Calculations on Cs2AgGaCl6 in P4/mmm with PBEsol yield a V/N of 27 Å^3/atom. With PBE, we obtain for Sn3In in No. 221 a V/N of 28 Å^3/atom. Calculations on Na2TaNbO6 in R3 (+1.5% uniaxial strain along [0001]) with PBE yield a V/N of 12 Å^3/atom. Calculations on MnFe3 in No. 65 with PET-OMat-S (machine-learned potential) yield a V/N of 11 Å^3/atom. With Stillinger-Weber (force field), we obtain for Cd5HgS3Te3 in No. 156 (+1% biaxial strain in the (11-20) plane) a V/N of 29 Å^3/atom. With PBEsol, we obtain for BaAl2ZrO6 in No. 155 (at 6 GPa) a V/N of 10 Å^3/atom. Calculations on hafnium titanate in No. 7 with r2SCAN yield a V/N of 11 Å^3/atom. Calculations on PtCo2Ni in No. 156 (-0.8% uniaxial strain along [1-100]) with PW91 yield a V/N of 12 Å^3/atom. Calculations on Na6S2HCl in C2 with PET-OMat-S (machine-learned potential) yield a V/N of 26 Å^3/atom. With PBE, we obtain for Ga6P5As in No. 156 a V/N of 21 Å^3/atom. Calculations on CdHgS2 in No. 156 (+0.8% biaxial strain in the (10-10) plane) with LDA yield a V/N of 25 Å^3/atom. With PET-OMat-S (machine-learned potential), we obtain for RbLiS2 in No. 156 a V/N of 27 Å^3/atom. Calculations on In3GaTe4 in No. 97 (at 1 GPa) with r2SCAN yield a V/N of 31 Å^3/atom. With PBEsol, we obtain for RuCo2Si6 in No. 164 (+1% biaxial strain in the (11-20) plane) a V/N of 13 Å^3/atom. With PBE, we obtain for In3Ge2 in No. 12 a V/N of 24 Å^3/atom. Calculations on InB2AlP4 in No. 38 with PET-MAD-S 1.6+D3(BJ) (machine-learned potential) yield a V/N of 17 Å^3/atom.